Calculated properties

compound	space group	case	theory	result
MgZnPI	P3m1, No. 156	+1.6% biaxial strain in the (0001) plane	DFT-PBE	lowest zone-center optical phonon frequency (negative if imaginary) 46.13 cm^-1
WSe3	P4/nmm	-	DFT-PBE	crystallographic density D$_{x}$ 4.585 g/cm³; average nearest-neighbour interatomic distance 2.359 Å; a 6.703 Å; length of lattice vector c 6.783 Å; average distance from the Se site to its first coordination shell 2.415 Å